Calculated properties

| Compound | Space group | Method | Remark | Energy of mixing ΔE_mix (reference states: Li3VS2Se2 and Na3VS2Se2, both in space group Cmm2) [meV atom⁻¹] |
|---|---|---|---|---|
| Li2NaS2Se2V | #35 | HSE | doubtful: it includes the strain energy of another functional's geometry | -4.059 |